DFT results

Hg$_5$Bi$_2$Si$_4$F$_{36}$ (P-3, no. 147) was studied in HSE06+D3, where its theoretical band gap equals 4.33 eV.
AgLa$_2$ (I4/mmm, no. 139) was studied in PBE, where its theoretical band gap equals 0.00 eV.
Within r2SCAN+rVV10, YNaTe$_2$ (R-3m, no. 166) is found to have a theoretical band gap of 1.49 eV.
RbNa5Be8O11 (P-1) was studied in HSE06, where its theoretical band gap equals 5.54 eV.
Within HSE06, TaSn$_2$InO$_8$ (C2/m, no. 12) is found to have a theoretical band gap of 4.09 eV.
Within HSE06, CsNO2 (Cm) is found to have a theoretical band gap of 4.50 eV.
Sc$_2$AuCuO$_4$ (R-3m, no. 166) was studied in HSE06, where its theoretical band gap equals 3.10 eV.
ZnMgNa$_2$H$_6$ (P2$_1$/c, no. 14) was studied in r2SCAN, where its theoretical band gap equals 1.55 eV.
TaScHg$_2$O$_6$ (R-3, no. 148) was studied in HSE06, where its theoretical band gap equals 2.90 eV.
CoFeAs$_2$ (Pmn2$_1$, no. 31) was studied in r2SCAN, where its theoretical band gap equals 0.00 eV.
Within r2SCAN, RuLaGe$_3$ (I4mm, no. 107) is found to have a theoretical band gap of 0.00 eV.
Pt$_3$Pd$_4$Ni$_2$V (P4/mmm, no. 123) was studied in r2SCAN, where its theoretical band gap equals 0.00 eV.